DFT results

| formula | case | theory | remark | result |
|---|---|---|---|---|
| clean Ru(0001) | C atom (bonded to 2 H, O and C; one of 4 alike) of intact adsorbed Si(OEt)4, θ = 0.99 nm⁻² | r2SCAN+rVV10 | - | shortest C-H bond distance 1.09 Å; max. C-H bond distance 1.10 Å; interatomic distance between bonded C and O atoms 1.46 Å; C–C bond length 1.50 Å; Δz above the uppermost heavy atom of the adsorbate-free surface 3.1 Å |
| 0.5 ML O(3-fold hollow)/Mo(110)-(2×1) | C atom (in CH3; bonded to 3 H, and to 3 Mo of the surface) of reacted GaMe3 (split into C2H6Ga (on O) and CH3 (on Mo)), θ = 0.89 nm⁻² | r2SCAN+rVV10 | other products may be lower | shortest C-H bond distance 1.10 Å; max. C-H bond distance 1.11 Å; shortest C–Mo bond length to the surface 2.28 Å; maximum bond length r_max(C–Mo_surf) 2.66 Å; Δz above the uppermost heavy atom of the adsorbate-free surface 0.7 Å |
| clean (110)-oriented RuAl surface | C atom (in C11H22HfN3; bonded to 3 H and N; one of 6 alike) of reacted HfCp(NMe2)3 (split into C11H22HfN3 (on Al and Ru) and H (on Ru)), θ = 1.00 nm⁻² | r2SCAN+rVV10 | other products may be lower | shortest C-H bond distance 1.09 Å; max. C-H bond distance 1.10 Å; interatomic distance between bonded C and N atoms 1.47 Å; Δz above the uppermost heavy atom of the adsorbate-free surface 3.0 Å |
| silanol-terminated SiO2 (α-cristobalite, (101) face) with 4.9 single ≡Si–OH sites per nm² | C atom (in C8H21HfN2; bonded to 2 H, N and C; C-N 1.45 Å, C-C 1.53 Å) of the adsorbed product of the step O-Hf(NEt2)3* → O-HfH(NEt2)2* + EtN=CHMe (earlier: Hf(NEt2)4 binds at O-H and loses NEt2 as HNEt2), θ = 0.61 nm⁻² | r2SCAN+rVV10 | the product may have lower forms | shortest C-H bond distance 1.10 Å; max. C-H bond distance 1.11 Å; Δz above the uppermost heavy atom of the adsorbate-free surface 3.2 Å |
| pristine surface of amorphous Al2O3 | C atom (bonded to 3 H and Al; one of 2 alike) of intact adsorbed AlMe2Cl, θ = 0.90 nm⁻² | r2SCAN+rVV10 | one small patch, and a learned potential made the glass; at best metastable, as a reacted form is lower | shortest C-H bond distance 1.09 Å; max. C-H bond distance 1.10 Å; interatomic distance between bonded C and Al atoms 1.94 Å; Δz above the uppermost heavy atom of the adsorbate-free surface 2.3 Å |
| Si0.5Ge0.5(100)-(2×1), with one H on each dimer atom | C atom (in C5H13AlO; bonded to 3 H and Al; one of 2 alike) of reacted AlMe2(OiPr) (inserted into a surface Ge-Si bond), coverage 0.82 per nm² | r2SCAN+rVV10 | one random arrangement of the alloy; other products may be lower | shortest C-H bond distance 1.09 Å; max. C-H bond distance 1.10 Å; interatomic distance between bonded C and Al atoms 1.97 Å; Δz above the uppermost heavy atom of the adsorbate-free surface 3.2 Å |
| amorphous HfO2 with 6.7 OH groups/nm² | C atom (bonded to 3 H and N; one of 8 alike) of intact adsorbed Sn(NMe2)4, θ = 0.84 nm⁻² | r2SCAN+rVV10 | one small patch, and a learned potential made the glass; at best metastable, as a reacted form is lower; a bond of the surface opens | shortest C-H bond distance 1.09 Å; max. C-H bond distance 1.10 Å; interatomic distance between bonded C and N atoms 1.44 Å; Δz above the uppermost heavy atom of the adsorbate-free surface 4.0 Å |
| β-Si3N4(0001) surface with 6.0 NH2 and 6.0 NH groups per nm² | C atom (in C6H16HfN2; bonded to 3 H and N; one of 2 alike) of the adsorbed product of the step N-H* + N-Hf(NEtMe)3* → (N)2Hf(NEtMe)2* + HNEtMe (earlier: Hf(NEtMe)4 binds at N-H and loses NEtMe as HNEtMe), θ = 0.67 nm⁻² | r2SCAN+rVV10 | the product may have lower forms | shortest C-H bond distance 1.09 Å; max. C-H bond distance 1.10 Å; interatomic distance between bonded C and N atoms 1.45 Å; Δz above the uppermost heavy atom of the adsorbate-free surface 3.5 Å |